crystal	space group	functional	result
La₂MgTe₄	I-42d, no. 122	r2SCAN+rVV10	normalized first moment of the occupied Te 5p projected density of states about the VBM -2.16 eV
bismuth tellurobromide (BiTeBr)	P3m1, no. 156	r2SCAN+rVV10	normalized first moment of the occupied Te 5p projected density of states about the VBM -1.81 eV; Br 4p PDOS per atom integrated over occupied states 5.4; normalized first moment of the occupied Br 4p projected density of states about the VBM -2.45 eV